1. amorphous InGaZnO4 (cooled at 270 K/ps), O atom (bonded to 1 In and 3 Zn; 3.32 Å from the defect) at an O vacancy (charge 0; the missing O was bonded to 1 In, 1 Ga and 2 Zn; nearest metals Ga at 1.5 Å, In at 1.9 Å, Zn at 2.2 Å, Zn at 2.5 Å and In at 3.5 Å): DFT (r2SCAN) (remark: such values missed their lab check; a learned potential made the glass) oxygen-17 quadrupolar coupling C_Q 2.80 MHz, quadrupole asymmetry parameter η 0.44